Computed values

Task: estimate the PBEsol on HSE06 geometries result for the point defect Os_In in bixbyite indium sesquioxide (space group Ia3̄) (charge +3, spin 1, on the In site with 6 O at a mean 2.19 Å, about C2 symmetry, nucleus: In with 6 O at 2.10 to 2.38 Å, 3.92 Å from the atom with the most spin, mean of 2 alike).
Answer: indium-115 quadrupole coupling constant eQV_zz/h -166 MHz and atomic spin population (Voronoi partitioning) 0.001 electrons